First-principles data

## h-boron nitride (P6_3/mmc), C–vacancy complex (C_{N}–v_{B}), at the measured lattice, charge -1, spin 1/2, about C1 symmetry, nucleus: B with 3 N at 1.46 to 1.59 Å, 3.06 Å from the atom with the most spin
r2SCAN on HSE06 geometries results
remark: a lower, rearranged state exists
boron-11 quadrupole coupling constant (QCC): 3.17 MHz
Voronoi spin population of the atom: 0.019 electrons